{"formula": "MgTa2O6", "sg": "P42/mnm", "case": "(001) surface, 18.4 Å film", "xc": "DFT-PBEsol", "ionisation energy [eV]": 7.45}
{"formula": "ordered SnS0.5Te0.5(010) slab", "sg": "Cm", "case": "4.3 Å thick layer", "xc": "DFT-HSE06", "ionisation energy [eV]": 5.10}